Simulation summary

ordered Hf0.5Zr0.5S0.5Se1.5 (P3m1, trigonal), neutral interstitial hafnium, under +0.75% of biaxial strain in the (0001) plane, 24-atom cell
functional: PBE+D3(BJ)
theoretical ε(lowest unoccupied) − ε(highest occupied): 0.000 eV

layered hexagonal AlN(10-10) surface, 11.4 Å film
functional: r2SCAN
valence band maximum below the vacuum level: 4.80 eV
observed: AlN (P63mc): ionisation energy = 9.5 eV (air-exposed epitaxial film, unchanged after sputter and anneal, synchrotron ARUPS)